Calculated properties

r²SCAN run on AlGa₆La (P4/mmm) finished: lattice constant a = 4.667 Å, lattice constant c = 7.331 Å
PET-OMat-S+D3(BJ) (machine-learned potential) run on AlGaInP₃ (Cc) finished: volume = 21.8 Å³/atom
HSE12s run on CoZr₂Ge₂ (C2/m) finished: density of states within about 0.2 eV of the Fermi level = 0.480 states/eV per atom
HSE run on ZnAl (P4/mmm), (110) surface, 6.0 Å film finished: theoretical band gap = 0.00 eV
HSE run on Al₅Rh (I4/mcm) finished: density of states within about 0.4 eV of the Fermi level = 0.260 states/eV per atom
r²SCAN run on Ag₂TeS (Cmc2₁), (100) surface, film thickness 11.1 Å finished: electron affinity = 4.40 eV
r²SCAN run on Al₃InAs₂Sb₂ (Cm) finished: transverse speed of sound in a polycrystal = 2.721 km/s, elastic Debye temperature = 299.0 K
SevenNet-l3i5 (machine-learned potential) run on CeCuOTe (P4/nmm) finished: volume = 19.4 Å³/atom
r²SCAN run on Hg₂Cd₃Se₂Te₃ (Cm), Bi_Te (next to 4 Cd), site fraction 1/9 finished: theoretical gap between filled and empty levels = 0.000 eV
vdW-DF2 run on Ti3Nb3GeSi2 (P-62m) finished: volume = 17.0 Å³/atom
GGA-PBEsol run on PdMnNb₂ (P4/mmm), Co_Pd, site fraction 1/8 finished: density of states within about 0.4 eV of the Fermi level = 0.863 states/eV per atom
GGA-PBEsol run on Na2HgF4 (C2/m) finished: lowest optical phonon at the zone centre (negative if imaginary) = 67.38 cm⁻¹, mean electronic relative permittivity = 2.382, long-wavelength refractive index (mean over directions) = 1.543
PBEsol+U run on manganese selenide (MnSe) (P6₃mc) (remark: not the ground state) finished: largest spin moment on one atom = 4.595 μB
PET-MAD-S 1.6 (machine-learned potential) run on SnHgPb₂Te₂Se₂ (P2/m) finished: bulk modulus = 44 GPa
LDA+U run on rhombohedral perovskite CuLaO₃ finished: density of states within about 0.4 eV of the Fermi level = 0.252 states/eV per atom
GGA-PBEsol run on SnTiScN (P6₃mc) (remark: without LO-TO splitting) finished: highest zone-center phonon frequency = 538 cm-1